DFT results

Pb2AsI in R-3m, (0001)-oriented surface by r2SCAN+rVV10 → valence band maximum below the vacuum level 4.83 eV
BC3N in R3m, (11-20)-oriented surface by r2SCAN → valence band maximum below the vacuum level 5.35 eV
half-Heusler LiMgBi in F-43m, (110) surface by r2SCAN+rVV10 → valence band maximum below the vacuum level 5.00 eV
Ca21Bi8Br18 in Fm-3m, (100)-oriented surface by r2SCAN → valence band maximum below the vacuum level 4.23 eV
LiAgF4 in C2/c, (010)-oriented surface by r2SCAN → valence band maximum below the vacuum level 9.09 eV
PoTeSe in P-3m1, (0001)-oriented surface by r2SCAN+rVV10 → valence band maximum below the vacuum level 5.56 eV
CrVO4-type AlPO4, (112)-oriented surface by r2SCAN → valence band maximum below the vacuum level 8.13 eV
MnGeO4 in Pmn2_1, (010)-oriented surface by r2SCAN+U → valence band maximum below the vacuum level 8.39 eV
MgCN2 in Pnma, (011) surface by r2SCAN+rVV10 → valence band maximum below the vacuum level 6.05 eV
orthorhombic FeGaO3 in Pna2_1, (010)-oriented surface by r2SCAN+U → valence band maximum below the vacuum level 6.80 eV
Y2CdS4 in I-4m2, (001) surface by r2SCAN → valence band maximum below the vacuum level 6.13 eV
Cs2Te in Fm-3m, (111)-oriented surface by r2SCAN+rVV10 → valence band maximum below the vacuum level 3.13 eV; vs lab value: Cs2Te (Pnma): ionisation energy = 3.5 eV (photoemission threshold)
brookite (TiO2), (021)-oriented surface by r2SCAN → valence band maximum below the vacuum level 7.66 eV; vs lab value: TiO2 (phase not stated): ionisation energy = 7.3 eV
perovskite BaZrS3 in Pnma, (100) surface by r2SCAN+rVV10 → valence band maximum below the vacuum level 6.18 eV
Pr2B4O8ICl in P-1, (001)-oriented surface by r2SCAN+rVV10 (remark: 4f levels left out) → valence band maximum below the vacuum level 7.11 eV
MgB2N2 in R-3m, (10-14)-oriented surface by r2SCAN → valence band maximum below the vacuum level 2.30 eV